DFT results

tetragonal Ni₂Al₃ (space group #139) | HSE03 | DOS within ~0.4 eV of E_F 0.209 states/eV per atom
orthorhombic CrAu₅ (space group #65) | MS0 | DOS within ~0.4 eV of E_F 0.424 states/eV per atom | spin polarisation in the vicinity of the Fermi level 22.10 % | largest single-site spin moment (m_max) 3.835 μ_B
tetragonal SrCaRh₂O₂ (space group #115), 1/1 superlattice | r²SCAN | DOS within ~0.4 eV of E_F 0.714 states/eV per atom
hexagonal MoP (molybdenum phosphide) (space group #194) | MACE-MPA-0 (machine-learned potential) | formation energy -0.63 eV per atom
monoclinic Zn₂SnGeAs₄ (space group #7), 2/2 superlattice | HSE (remark: doubtful: a label or description may not fit the structure that was computed) | average volume per atom 24.1 A^3/atom
hexagonal MoAs₂ (molybdenum diarsenide) (space group #194) | r²SCAN | density 7.115 g/cc | mean nearest-neighbour distance 2.448 Å | lattice constant a 3.492 Å | c 10.86 Å | mean separation ⟨d⟩ between molybdenum and its 6 closest neighbors 2.518 Å
cubic Ca₂SiGeO₆ (space group #225), 1/1 superlattice | HSE | density 4.736 g/cc | mean nearest-neighbour distance 1.949 Å | lattice constant a 7.295 Å | mean separation ⟨d⟩ between silicon and its 6 closest neighbors 1.780 Å | mean separation ⟨d⟩ between germanium and its 6 closest neighbors 1.868 Å
orthorhombic Ta₄VW (space group #47), 2/2 superlattice | r²SCAN | calculated band-gap energy 0.00 eV
hexagonal AgAuIn₄ (space group #187), 1/1 superlattice | HSE12s | calculated band-gap energy 0.00 eV
Mn2Al4GaGe (space group P-6m2), 1 + 1 superlattice | PET-OMat-S (machine-learned potential) | modulus of rigidity (Hill average) 32.00 GPa | VRH Young's modulus 87.35 GPa | highest Gamma-point phonon wavenumber of the calculated cell 333.0 cm-1 | Poisson's ratio (Voigt–Reuss–Hill average) 0.365
Gd4BiSbO4 (space group P4/mmm), 1 + 1 superlattice | optB88-vdW+U | magnetization M 2.80 μ_B/atom
monoclinic HfTiAg₂ (space group #11), 2/2 superlattice | r²SCAN | average volume per atom 18.4 A^3/atom